First-principles data

Calculations on germanium diiodide in P63mc with GLLB-SC yield a directional harmonic mean hole mass ⟨1/mh*⟩⁻¹ of 1.446 m_e.
Calculations on a neutral Pb-on-Ta antisite in K3Ta2PbO9 in P-3m1 (30-atom cell) with LDA yield a near-Fermi-level density of states (DOS, window half-width ≈ 0.4 eV) of 0.559 states/eV per atom.